| compound | space group | case | theory | remark | result |
|---|---|---|---|---|---|
| La4Cu4O4SSe3 | P4mm | +0.8% uniaxial strain along [110] | DFT-r2SCAN | - | hole eff. mass (directional harmonic avg.) 0.727 m0; elastic strain energy 0.457 meV atom⁻¹; tension-positive uniaxial stress 1.098 GPa |
| Nb8In | I4/mmm | - | DFT-r2SCAN | - | volume 18.5 Å³ per atom |
| LiAlSe2 (lithium aluminum diselenide) | No. 39 | - | DFT-r2SCAN | - | CBM effective mass 0.34 m0 |
| Fe2Ni3Cu | P4/mmm | +1.5% biaxial strain in the (110) plane, other dimensions held | DFT-PBEsol | - | calculated band gap Eg 0.00 eV |
| intermetallic Hf2Ni2GaBi | No. 115 | - | PET-OMat-S+D3(BJ) (machine-learned potential) | - | VRH shear modulus G 74.07 GPa; VRH Young's modulus 185.5 GPa; elastic constant C11 219.4 GPa; elastic constant C12 86.01 GPa; elastic constant C13 66.43 GPa; elastic constant C33 247.3 GPa |
| titanium thallium oxide (Ti6Tl2O) | No. 225 | - | DFT-PBEsol | - | heat of formation -0.69 eV/atom |
| lanthanum chromium aluminum oxide (La2CrAlO6) | No. 123 | - | DFT-PBEsol | not the ground state | heat of formation -3.09 eV/atom |
| 1T-tantalum(IV) telluride | No. 164 | - | rVV10 | - | electronic density of states near the Fermi level (within about 0.2 eV) 0.647 states/eV per atom; average Fermi velocity 4.757 10⁵ m/s |
| lanthanum nickel copper silicide (LaNiCuSi2) | No. 129 | under biaxial strain of +1.5% in the (001) plane, other dimensions fixed | MS-PBEl | - | calculated band gap Eg 0.00 eV |
| MgHgGe2P4 | No. 82 | ε_[001] = -2.4%, uniaxial | WC | - | CBM effective mass 0.12 m0 |
| CuScOTe | P4/nmm | - | MACE-MPA-0 (machine-learned potential) | - | heat of formation -1.75 eV/atom |
| WCo2Ni | P4/mmm | +2.4% uniaxial strain along [001] | DFT-r2SCAN | - | average Fermi velocity 2.510 10⁵ m/s; elastic strain energy 5.494 meV atom⁻¹; tension-positive uniaxial stress 6.518 GPa |